Calculated properties

Within SevenNet-0+D3(BJ) (machine-learned potential), ordered Cd<sub>0.375</sub>Zn<sub>0.625</sub>S<sub>0.75</sub>Te<sub>0.25</sub> in P3m1 (-0.8% biaxial strain in the (0001) plane) is found to have a cell volume per atom of 23 Å3/atom.